First-principles data

When Ruddlesden–Popper Ba3Zr2O7 is calculated with r2SCAN meta-GGA, the net magnetization is 0.00 Bohr magnetons per atom. We ran r2SCAN+U on Sr16Cu7TiO28 (strontium copper titanium oxide) in P1, No. 1 (remark: the magnetic order is undecided) and found that its net magnetization is 0.02 Bohr magnetons per atom. When Nb5S2 (niobium sulfide) in I4/mmm, No. 139 is calculated with rev-vdW-DF2, the net magnetization is 0.00 Bohr magnetons per atom. When intermetallic CaZnBi2 in P4/nmm, No. 129 is calculated with r2SCAN meta-GGA, the net magnetization is 0.00 Bohr magnetons per atom.